DFT results

DFT-PBE run on LaSc2AlN4 (space group P2/m, No. 10) finished: mean electron mass = 0.27 electron masses